First-principles data

[PBEsol] Ag2GeMgS4 (P-42m, No. 111): formation enthalpy = -0.52 eV atom⁻¹
[r²SCAN] CsKIn2O2 (cesium potassium indium oxide) (Cm, No. 8): atomic volume = 25.9 Å3/atom
[r²SCAN] Hg3Se2Te (P3m1): atomic volume = 31.5 Å3/atom
[SOGGA] O8PSr3V (R3m, No. 160) (remark: without LO-TO splitting): highest Γ-point phonon frequency = 1007 1/cm
[HSE06] thortveitite-type As2Co2O7, at p = 15 GPa (remark: doubtful: the cells may be in different spin or electronic states, so their differences needn't come from the stated change): lowest optical phonon frequency at Γ (imaginary shown as negative) = -365.8 1/cm
[PBEsol] BaO (barium oxide) (P63/mmc, No. 194): atomic volume = 24.4 Å3/atom
[r²SCAN] B2PN (P-4m2): formation enthalpy = -0.36 eV atom⁻¹
[PBEsol] Al2B4N3P3 (C222, No. 21) (remark: doubtful: the gap is so narrow that the bands may be inverted): directional harmonic mean hole mass ⟨1/m_h*⟩⁻¹ = 0.529 mₑ
[HSE06] ordered Hf0.5Zr0.5Ga (Amm2, No. 38): electronic density of states near the Fermi level (within about 0.2 eV) = 0.409 states/eV per atom, average v_F = 5.860 10⁵ m/s
[PBEsol] AsGaInSb (Pmm2, No. 25), uniaxial strain ∥ [100]: -1.5%: total energy per atom referenced to zero strain = 1.450 meV atom⁻¹, uniaxial stress σ (positive in tension) = -0.982 GPa
[r²SCAN] Pt2Te (P63/mmc), +4.5% uniaxial strain along [1-100], other dimensions held: lowest optical phonon frequency at Γ (imaginary shown as negative) = 38.85 1/cm
[PBEsol] CaPtPb2O6 (calcium platinum lead oxide) (Cmmm, No. 65): lowest optical phonon frequency at Γ (imaginary shown as negative) = 68.46 1/cm
[HSE06] HfGaAl2 intermetallic (P4/mmm, No. 123) (remark: without LO-TO splitting): highest Γ-point phonon frequency = 308 1/cm
[LDA] scheelite-type CaMoO4 (I41/a), -2% biaxial strain in the (001) plane: total energy per atom referenced to zero strain = 6.638 meV atom⁻¹, ⟨σ_∥⟩ (tension positive) = -4.503 GPa
[PBEsol+U] Br3Cl3Cs2Pu (P1, No. 1) (remark: doubtful: it includes the strain energy of another functional's geometry): alloy formation enthalpy from the P-3m1 parent compounds Cs2PuCl6 and Cs2PuBr6 = 3.421 meV atom⁻¹
[HSE06] HfV2CN2 (I4mm): electronic density of states near the Fermi level (within about 0.2 eV) = 0.346 states/eV per atom
[PBE0] Li3PSe4 (I-42m, No. 121): computed band gap = 3.75 eV
[GFN1-xTB (tight binding)] GaAl2BAs4 (P3m1): atomic volume = 20.0 Å3/atom
[MACE-MPA-0 (machine-learned potential)] O4PtSe (I-4, No. 82) (remark: without LO-TO splitting): highest Γ-point phonon frequency = 590 1/cm
[PET-OMAD-S (machine-learned potential)] Ta3ZrW2 intermetallic (P4/mmm, No. 123), uniaxial strain ∥ [001]: +3%: lowest optical phonon frequency at Γ (imaginary shown as negative) = 62.89 1/cm
[GFN1-xTB (tight binding)] ordered Ga0.5Al0.5P (P3m1, No. 156): atomic volume = 21.9 Å3/atom
[PBEsol] MnS (Cmc21): magnetization M = 0.00 Bohr magnetons per atom
[PBEsol] CrWSi4 (chromium tungsten silicide) (F222, No. 22): atomic volume = 12.6 Å3/atom
[HSE06] ordered Mg0.5Hg0.5O (R-3m, No. 166): lattice parameter along the a axis = 3.217 Å, unit cell dimension c = 18.07 Å, density ρ = 7.904 g/cm3, average nearest-neighbor distance = 2.017 Å
[HSE06] BrCl5K3Lu (P1, No. 1): lowest optical phonon frequency at Γ (imaginary shown as negative) = 37.83 1/cm
[r²SCAN] ClH4Na5 (Immm, No. 71) (remark: without LO-TO splitting): highest Γ-point phonon frequency = 865 1/cm
[PBEsol] SrCaAg4S4 (strontium calcium silver sulfide) (C2/m, No. 12): computed minimum direct band gap = 0.713 eV
[r²SCAN] CoPt intermetallic (R-3m, No. 166), in the unit cell of RhPt: computed band gap = 0.00 eV [observed: unstrained CoPt (phase not stated): band gap = 0 eV (metallic, no gap)]
[rigid-ion Morse (force field)] Ca3ZnO4 (calcium zinc oxide) (Pm-3m, No. 221): Voigt–Reuss–Hill shear modulus = 70.61 GPa, E_VRH = 178.3 GPa, highest Γ-point phonon frequency of the simulation cell = 576.3 1/cm, Poisson's ratio (Hill) = 0.262, v_L (polycrystal) = 7.361 km s⁻¹, v_t (polycrystal) = 4.178 km s⁻¹
[v2-sregTM] Ba2GeSnZn2 (P-6m2, No. 187): electronic density of states near the Fermi level (within about 0.2 eV) = 0.288 states/eV per atom
[OFR2] Nb2RhSi2 (niobium rhodium silicide) (P4/mbm, No. 127): electronic density of states near the Fermi level (within about 0.2 eV) = 0.627 states/eV per atom
[r²SCAN] WRh3Al4 intermetallic (Pmmm, No. 47): electronic density of states near the Fermi level (within about 0.2 eV) = 0.321 states/eV per atom